Computed values

[DFT (r2SCAN)] Hf5MnRu4 (P4/mmm, No. 123): net spin moment = 0.0 μB per atom
[r2SCAN+rVV10] KAg2NpBr8 (P-1, No. 2): theoretical minimum vertical gap between the valence and conduction bands = 0.15 eV, theoretical fundamental gap including spin–orbit effects = 0.11 eV